DFT results

| crystal | case | theory | remark | result |
|---|---|---|---|---|
| MoO2Cl2 adsorbed on Si(100)-(2×1), with one NH2 and one H on each dimer, and every NH2 on the same side of the row | coverage 0.85 per nm², intact | r2SCAN+rVV10 | not checked against measurements; at best metastable, as a reacted form is lower in r2SCAN+rVV10 | adsorption energy, defined as E(adsorbate/surface) − E(surface) − E(free adsorbate) -1.23 eV |
| Si-terminated MoSi$_2$(10-11) slab (hexagonal bulk structure) with SiBr$_3$CH$_3$ adsorbed | - | r2SCAN+rVV10//rev-vdW-DF2 | the same calculation in rev-vdW-DF2 missed its lab check | energy of adsorption (negative = exothermic) -0.57 eV; reaction energy of formation from gaseous CH$_4$, SiH$_4$, HBr and H$_2$ -2.92 eV |
| pyridine adsorbed on bare α-MoO3(010) | 0.77 intact molecules per nm² | ωB97M-V//r2SCAN+rVV10 | - | adsorption energy, defined as E(adsorbate/surface) − E(surface) − E(free adsorbate) -0.36 eV |
| CO on Si-terminated CoSi$_2$(111) | - | rev-vdW-DF2 | this method missed its lab check | energy of adsorption (negative = exothermic) -1.53 eV; reaction energy to form it from the gases CH$_4$, H$_2$O and H$_2$ 1.22 eV |